Calculated properties

compound & space group & system & functional & remark & result \\
\hline
atomic O adsorbed on Mo(110) precovered with 4.5 N(CH3)2 per nm² & - & 1.12 nm² cell & rev-vdW-DF2 & - & net adsorbate charge (Bader partitioning of the electron density) -1.09 e; work function shift upon adsorption 0.03 eV; wavenumber of the stiffest harmonic adsorbate mode 512 cm-1 \\
polar orthorhombic (Pca21) Hf0.5Zr0.5O2 with Sr on 3.12% of the cation sites and compensating vacancies on 1.56% of the O sites & - & (001) film at -3% biaxial strain, one quasi-random Zr16Hf15SrO63 cell, single domain, axis 1 the long one and 3 along the polarization as counted from fluorite & PBEsol & not checked against measurements & C11 440 GPa; C22 359 GPa; C33 399 GPa; C23 148 GPa; C13 147 GPa; C12 205 GPa \\
aqueous conversion of [Cu(C2HO4)(H2O)2] (roughly seesaw, singlet, ligand bound by 2 carboxyl O, protonated at carboxyl O) to [Cu(C2HO4)(H2O)] (T-shaped, singlet, ligand bound by 2 carboxyl O, protonated at carboxyl O) & - & balanced by liquid water; ligand, in any protonation state: oxalate & ωB97M-V/SMD//B3LYP-D4 with no outer waters & not checked against measurements & ΔG° at 25 °C -3.2 kJ/mol \\
amorphous SiO2 film surface with an areal OH density of 4.1/nm² & - & reaction [C4H9O3P]H* + HfI4 → [C4H9O3P]HfI3* + HI at a full inhibitor layer of butylphosphonic acid (bound by BuPO3H2 + OH* → PC4H10O3* + H2O; 3.4 per nm²), at a gas pressure of 10 Pa, in a 1.45 nm² simulation cell & transition-state theory on HSE06-D3(BJ)//r2SCAN+rVV10 & not checked against measurements; a chelated product may be lower; one patch of a glass that a learned potential made; the slab has a lower form; with estimated vibrations & log10(net TOF / s⁻¹) at 150 °C, without competing reactions 4.0; log10(net TOF / s⁻¹) at 250 °C, without competing reactions 3.9; log10(net TOF / s⁻¹) at 350 °C, without competing reactions 3.9 \\
initially bare (100) surface of TiN after replacing 1.4 N per nm² with 3 Cl each & - & surface unit cell of 0.71 nm² & r2SCAN+rVV10 & from a provisional projection & pre-modification mean ICOHP of the back bonds to N that survive, at surface Ti that becomes bonded to 1 added Cl -3.54 eV; back-bond strength as mean ICOHP after modification, intact Ti–N bonds of surface Ti bonded to 1 added Cl -3.49 eV \\
bare Co(0001) & - & reaction [C6H5N]H* + Hf(NMe2)4 → [C6H5N]Hf(NMe2)3* + HNMe2 (Hf(NMe2)4 = tetrakis(dimethylamido)hafnium) at a full inhibitor layer of aniline (bound by aniline → C6H6N* + ½ H2; 2.0 per nm²), 1.47 nm² cell & optB88-vdW//r2SCAN+rVV10 & not checked against measurements & reaction energy before product desorption, relative to the separated reactants -1.04 eV \\
β-Si3N4 & P63/m & B on Si's site next to a vacancy of N, charge +2, on the N site with 3 Si at 1.73 Å, atom: Si with 3 N at 1.66 Å, 2.4 Å from the defect & r2SCAN & - & QTAIM atomic charge of Si in the ground state 2.96 e; Δq_Bader(Si) relative to the pristine bulk -0.12 e \\
clean Ru(0001) & - & reaction [C5H14NSi]* + HfCp(OMe)3 → OMe* + [C5H14NSi]Hf(C5H5)(OMe)2* (HfCp(OMe)3 = (cyclopentadienyl)trimethoxohafnium) at a full inhibitor layer of (dimethylamino)trimethylsilane (bound by SiMe3(NMe2) → SiC5H14N* + ½ H2; 1.9 per nm²), at a gas pressure of 10 Pa, in a 1.57 nm² simulation cell & transition-state theory on rev-vdW-DF2//r2SCAN+rVV10 & not checked against measurements; an unconfirmed saddle; with estimated vibrations & common logarithm of the forward reaction rate coefficient (per second, from the adsorbed state) at 250 °C -9.0 \\
substitutional Pt at the Ni site 1.7 Å below the Ni/Si-terminated NiSi(111) surface & - & b < a < c setting & BEEF-vdW on rescaled rev-vdW-DF2 geometries & the same calculation in rev-vdW-DF2 missed its lab check on pure metals & ΔE for host + Pt(s) → host with Pt replacing one Ni + Ni(s, ferromagnetic) -0.23 eV; energy of the impurity at this site relative to the same kind of site 4.0 Å deep (negative means more stable here) -0.10 eV \\
IrSi & Pnma & jump of one host Si atom into a neighboring Si vacancy, 3.27 Å jump with fractional vector 0, -1, 0 & LAK + a wind-force scattering model & the same calculation in r2SCAN missed its lab check; the crystal distorts easily, so it may depend on the cell; may depend on the cell's size; its sign is often wrong in transition metals; the jump passes through an intermediate minimum & wind effective valence times resistivity, K, with the current parallel to the atomic jump (negative sign for a wind force along the electron flow) 487 μΩ-cm \\
monoclinic hafnium oxide & - & Sc-on-Hf substitution (Sc_Hf), charge state -1 & r2SCAN & - & Sc off-centering distance d_off 0.02 Å \\
Si4O5N2 in the amorphous state & - & one N2 molecule, in one cell's bottleneck window, ringed by 6 Si, 1 N and 5 O, centered 1.98 Å from the nearest glass atom before guest insertion, minimum guest–host separation 2.49 Å (N–O) & transition-state theory on r2SCAN+rVV10 & not checked against measurements; a learned potential made the glass; uncertain by an order of magnitude or more; a real film may be far more permeable & decadic logarithm of the gas permeability coefficient in mol·m⁻¹·s⁻¹·Pa⁻¹ for that cell at infinite dilution and 25 °C -45.1; decadic logarithm of the gas permeability coefficient in mol·m⁻¹·s⁻¹·Pa⁻¹ for that cell at infinite dilution and 200 °C -34.0; decadic logarithm of the gas permeability coefficient in mol·m⁻¹·s⁻¹·Pa⁻¹ for that cell at infinite dilution and 400 °C -28.4; decadic logarithm of the gas permeability coefficient in mol·m⁻¹·s⁻¹·Pa⁻¹ for that cell at infinite dilution and 900 °C -22.5 \\
the gas-phase dissociative ionization e⁻ + IrH(CO)4 → IrH(CO)3⁺ + CO + 2 e⁻ & - & - & r2SCAN-D4//ωB97X-D3(BJ) & not checked against measurements & 0 K thermochemical threshold energy 10.19 eV \\
clean W(110) & - & reaction [C2H3O2]* + MoF6 → F* + [C2H3O2]MoF5* at a full inhibitor layer of acetic acid (bound by AcOH → C2H3O2* + ½ H2; 7.4 per nm²), 1.48 nm² surface unit cell & r2SCAN+rVV10 & not checked against measurements; the adsorbed precursor is ionized, so this holds only at about one per cell & ETS − EIS, with the adsorbed state as initial state (IS) 3.17 eV \\
F_O in amorphous In-Ga oxide (In:Ga = 1:1) & - & relative to half a molecule each of F2 and O2, electron chemical potential at the CBM, O site originally bonded to In at 2.05, 2.06 and 2.09 Å & HISS & a learned potential made the glass; not checked against measurements; one site in one model & ΔEf (charge +1) -0.39 eV \\
Al,F-codoped polar orthorhombic HfO2 (Pca2₁) with Al on 3.12% of cation sites and F on 1.56% of anion sites & - & fully relaxed, single Hf31AlO63F SQS & PBEsol & not checked against measurements & arithmetic mean of the Voigt and Reuss bulk moduli 211 GPa; GH 109 GPa \\
CH3 adlayer on the Al-terminated Al3Ti(110) surface & - & 1.4 nm² surface supercell & optB88-vdW//rev-vdW-DF2 & not checked against measurements & average binding energy per adsorbate at 0.7 per nm², with negative meaning bound -1.95 eV; average binding energy per adsorbate at 4.3 per nm², with negative meaning bound -2.00 eV; average binding energy per adsorbate at 5.7 per nm², with negative meaning bound -1.95 eV \\
otherwise clean Si(001)-2×1, with its top three layers of Ge & - & reaction H* + H* → H2(g) (recombinative desorption) at the two atoms of one dimer (Ge-H and Ge-H), 2.36 nm² cell & transition-state theory on HSE06-D3(BJ)//r2SCAN+rVV10 & r2SCAN+rVV10 missed its lab check on barriers; a higher saddle may lie on the way; other bonds change too; the surface rearranged as it relaxed & log₁₀ of the first-order rate constant for barrier crossing at 400 °C, in s⁻¹ -0.6; log₁₀ of the first-order rate constant for barrier crossing at 600 °C, in s⁻¹ 2.7; log₁₀ of the first-order rate constant for barrier crossing at 800 °C, in s⁻¹ 4.8; log₁₀ of the first-order rate constant for barrier crossing at 1000 °C, in s⁻¹ 6.2 \\
HF2⁻-induced splitting of Ge(SiH3)F2-SiH3 (SiGe model cluster) at its Ge–Si bond under aqueous conditions & - & 3 extra explicit H2O, [etchant] = 1 M, associative pathway & ωB97M-V/SMD//B3LYP-D4 & this method missed its lab check; the change with temperature is unreliable; B3LYP-D4 and ωB97M-V disagree, so the saddle may be misplaced; ωB97M-V's barriers for Ge and SiGe are far above those from measured etch rates & Gibbs energy of activation at 80 °C taken as the largest increase from the reactants or any preceding minimum 152.2 kJ/mol; log10 of the Eyring rate constant per bond (s⁻¹) at 80 °C and 1 M etchant -9.6 \\
the reaction SiH3SiH2SiH2* → SiH2SiH2* + SiH3* on Si-terminated MnP-type RhSi(011) (axes b < a < c) & - & - & harmonic transition-state theory on r2SCAN+rVV10//rev-vdW-DF2 & the same calculation in rev-vdW-DF2 missed its lab check on barriers & log10(k1/s⁻¹), forward step, T = 200 °C 6.0; log10(k1/s⁻¹), forward step, T = 300 °C 7.3; log10(k1/s⁻¹), forward step, T = 400 °C 8.1; log10 kb (s⁻¹ per site, unit coverages) at 300 °C -0.9 \\
amorphous phase of In-Ga-Zn-O with 2:1:1 cation stoichiometry & - & O atom (bonded to 2 In and 1 Ga at 1.83 to 2.17 Å), quenched, defect-free, sample ID 7 & r2SCAN with semicore states & such values missed their lab check; a learned potential made the glass & ¹⁷O quadrupole coupling constant (C_Q) 5.95 MHz \\
reaction 5/2 [Al(CH3)2Cl]2(g) + 1/2 [RhCl3]2(g) + 3 H2(g) → RhAl(s) + 4 Al(CH3)Cl2(g) + 6 CH4(g) & - & - & optB88-vdW//rev-vdW-DF2 & this method missed its lab check, putting depositions too far uphill & ΔEel for the reaction -7.09 eV; ΔG at 200 °C with each gas at 1 bar -9.30 eV; ΔG at 300 °C with each gas at 1 bar -9.81 eV; ΔG at 400 °C with each gas at 1 bar -10.30 eV \\
low-density amorphous InGaZnO4 (5.53 g/cm³) & - & O atom (bonded to 3 In at 2.00 to 2.10 Å), quenched, defect-free, sample ID 3 & r2SCAN & such values missed their lab check; a learned potential made the glass & ¹⁷O quadrupole coupling constant (C_Q) 6.16 MHz; EFG asymmetry parameter η 0.44 \\
4-atom Mo cluster on θ-TaN(0001) with a full layer of NH in the sites of the next N & - & unreacted with the surface & r2SCAN+rVV10 & this method missed its lab check; rests on an intact structure that is metastable against reacting with the surface; the program warned about an electronic state; the slab's magnetism may be an artefact; an idealized termination & energy of the heaped or upright form less the flat-lying form -2.78 eV \\
AlN(10-10), with one OH on each top Al and one H on each top N, after adsorbing 8.6 HF per nm² & - & surface unit cell of 0.93 nm² & HSE06//r2SCAN+rVV10 & a rebuilt layer, which a real surface needn't reach; the starting surface has a lower form & surface-modification-induced change in vacuum level relative to the electrostatic potential at the slab center -1.81 eV \\
clean (100) surface of silicon with p(2×2) ordering of buckled dimers & - & surface Si atom (bonded to 3 Si, and to Ta of the adsorbate; 0.4 Å below the adsorbate-free surface's top heavy atom) beside intact adsorbed TaCl5, at a coverage of 0.85/nm² & r2SCAN+rVV10 & partly dissociated, with a bond stretched by over 18%; at best metastable, as a reacted form is lower & length of the shortest silicon–silicon bond 2.33 Å; maximum Si–Si bond length 2.36 Å; Si–Ta(ads) bond length 2.64 Å \\
(Ta, N)-codoped Pbcn HfO2 with 12.5% of the cations replaced by Ta and 6.25% of the anions by N & - & fully relaxed, single Hf28Ta4O60N4 SQS & HSE06 on r2SCAN+rVV10 geometries & not checked against measurements & HOMO energy relative to the polar Pca2_1 phase, anion-aligned -0.23 eV; ΔEC relative to the polar Pca21 phase (aligned at the anions) 0.27 eV \\
cyclo[C(CCH2)CHCHCHCH] adsorbed on Ru/Si-terminated CsCl-type RuSi(110) & - & - & r2SCAN+rVV10//rev-vdW-DF2 & the same calculation in rev-vdW-DF2 missed its lab check on binding energies & adsorption Gibbs free energy ΔG_ads(T, p) at T = 200 °C and p = 10 Pa, harmonic approximation -1.31 eV; adsorption Gibbs free energy ΔG_ads(T, p) at T = 300 °C and p = 10 Pa, harmonic approximation -0.99 eV; adsorption Gibbs free energy ΔG_ads(T, p) at T = 400 °C and p = 10 Pa, harmonic approximation -0.67 eV \\
amorphous phase of In-Ga-Zn-O with 2:1:3 cation stoichiometry & - & Zn atom (bonded to 4 O; to 5 O without the defect; 2.18 Å from the defect) at an O vacancy holding two H (charge +2; as one H on metal and a hydroxyl; the missing O was bonded to 1 In and 3 Zn; nearest metals Zn at 1.7 Å, Zn at 2.2 Å, Zn at 2.2 Å, In at 2.5 Å and Zn at 3.0 Å) & LAK on r2SCAN geometries & such values missed their lab check; a learned potential made the glass & ⁶⁷Zn C_Q -18.5 MHz \\
gas-phase dissociative ionization e⁻ + ZnMe(OSiH3) → ZnMe⁺ + SiH3O + 2 e⁻ & - & - & PBE0-D3(BJ)//ωB97X-D3(BJ) & not checked against measurements & 0 K thermochemical threshold energy 11.79 eV \\
amorphous phase of In-Ga-Zn-O with 1:1:4 cation stoichiometry & - & O atom (bonded to 1 In, 1 Ga and 2 Zn; 3.32 Å from the defect) at interstitial H (charge -1; as a hydroxyl; nearest metals Ga at 2.5 Å, Zn at 2.7 Å, In at 2.8 Å, Ga at 3.4 Å and Zn at 3.6 Å) & LAK on r2SCAN geometries & such values missed their lab check; a learned potential made the glass; metals trap two of the electrons, and in HSE06 such forms are almost never as stable as charge +1; includes a lasting rearrangement of the glass & ¹⁷O quadrupole coupling constant (C_Q) -2.09 MHz \\
the gas-phase dissociative ionization e⁻ + InH3(CO) → InH2(CO) + H⁺ + 2 e⁻ & - & - & r2SCAN-D4//ωB97X-D3(BJ) & not checked against measurements & 0 K thermochemical threshold energy 16.54 eV \\